{"compound": "(101) BaMgS2 surface", "space_group": "Pnma", "method": "r²SCAN+rVV10", "remark": "perhaps lowered by a distortion", "specific surface energy [J m-2]": 0.70}
{"compound": "(102) B2BaC2 surface", "space_group": "I4/mcm", "method": "r2SCAN", "specific surface energy [J m-2]": 1.05}
{"compound": "MnCu4Sn", "space_group": "F-43m", "system": "(110) surface", "method": "r2SCAN", "specific surface energy [J m-2]": 1.41}
{"compound": "NaSrMgBiTe", "space_group": "P4/nmm", "system": "(111) surface", "method": "r²SCAN+rVV10", "specific surface energy [J m-2]": 0.57}
{"compound": "CuSnCl3", "space_group": "R3c", "system": "(11-20) surface", "method": "r2SCAN", "specific surface energy [J m-2]": 0.08}
{"compound": "Sc2MnCo3", "space_group": "P63/mmc", "system": "(10-12) surface", "method": "r²SCAN+rVV10", "specific surface energy [J m-2]": 2.24}
{"compound": "(112) N4NiTh4 surface", "space_group": "P4/nmm", "system": "spin polarization neglected", "method": "r2SCAN", "specific surface energy [J m-2]": 1.34}
{"compound": "(001) Ru3Tc surface", "space_group": "Pmmn", "method": "r2SCAN", "specific surface energy [J m-2]": 2.99}
{"compound": "(100) IrNi7Ta4Te8 surface", "space_group": "Cm", "system": "spin polarization neglected", "method": "r2SCAN", "specific surface energy [J m-2]": 0.05}
{"compound": "(0001) Be2GeLa2Si surface", "space_group": "P-6m2", "method": "r2SCAN", "specific surface energy [J m-2]": 1.48}
{"compound": "(0001) Ge3N4 surface", "space_group": "R-3m", "method": "r2SCAN", "specific surface energy [J m-2]": 0.06}
{"compound": "(100) CMn4OsTcZn2 surface", "space_group": "Pmmm", "method": "r2SCAN", "specific surface energy [J m-2]": 1.97}
{"compound": "Mn2TeCl2", "space_group": "Ibam", "system": "(100) surface", "method": "r²SCAN+rVV10", "specific surface energy [J m-2]": 0.28}
{"compound": "(001) As2Se4Zr3 surface", "space_group": "Immm", "method": "r²SCAN+D4", "specific surface energy [J m-2]": 0.39}
{"compound": "MnCo3", "space_group": "P4/mmm", "system": "(100) surface", "method": "r2SCAN", "specific surface energy [J m-2]": 2.47}
{"compound": "(010) F7Mn2Mo surface", "space_group": "C2", "method": "r²SCAN+U", "remark": "may be polar", "specific surface energy [J m-2]": 0.71}
{"compound": "(211) CoN2Y2 surface", "space_group": "I4/mmm", "method": "PBEsol", "specific surface energy [J m-2]": 1.64}
{"compound": "(101) BaO4S surface", "space_group": "Pnma", "method": "r2SCAN", "specific surface energy [J m-2]": 0.53}
{"compound": "(11-1) O5V2 surface", "space_group": "P2_1/c", "method": "r2SCAN", "specific surface energy [J m-2]": 0.36}
{"compound": "(21-30) GaGeMn4 surface", "space_group": "P-6m2", "method": "r2SCAN", "specific surface energy [J m-2]": 1.40}
{"compound": "(22-1) Fe6La4O15 surface", "space_group": "Cm", "method": "r2SCAN", "remark": "perhaps lowered by a distortion", "specific surface energy [J m-2]": 1.09}
{"compound": "(100) B2 CoFe surface", "method": "r2SCAN", "specific surface energy [J m-2]": 2.97}
{"compound": "TiNiGe", "space_group": "P3m1", "system": "(01-12) surface, no spin", "method": "r2SCAN", "specific surface energy [J m-2]": 2.16}
{"compound": "(311) HfLa2O5 surface", "space_group": "C2/c", "method": "r2SCAN", "remark": "may be polar", "specific surface energy [J m-2]": 1.60}
{"compound": "(211) NiO4Sr2 surface", "space_group": "Fd-3m", "method": "r2SCAN", "remark": "perhaps lowered by a distortion", "specific surface energy [J m-2]": 0.50}
{"compound": "UOs3B", "space_group": "Pm-3m", "system": "(111) surface", "method": "PBEsol", "specific surface energy [J m-2]": 2.34}
{"compound": "(110) Co4Ga3Zn surface", "space_group": "Im-3m", "method": "r2SCAN", "specific surface energy [J m-2]": 1.69}
{"compound": "(131) O6V5 surface", "space_group": "C2/m", "method": "r2SCAN", "specific surface energy [J m-2]": 1.37}
{"compound": "(101) Al3Pt2Si surface", "space_group": "P4/nmm", "method": "r2SCAN", "specific surface energy [J m-2]": 1.38}
{"compound": "(11-1) As3Be2PSn2 surface", "space_group": "C2", "method": "r²SCAN+rVV10", "specific surface energy [J m-2]": 1.00}
{"compound": "(001) AgHg2InSe4 surface", "space_group": "I-42m", "method": "r²SCAN+rVV10", "specific surface energy [J m-2]": 0.24}
{"compound": "(071) F2Sr surface", "space_group": "Amm2", "method": "r2SCAN", "specific surface energy [J m-2]": 0.69, "experimental value": "F2Sr (fluorite, Fm-3m): surface energy 0.42 J/m² (controlled cleavage)"}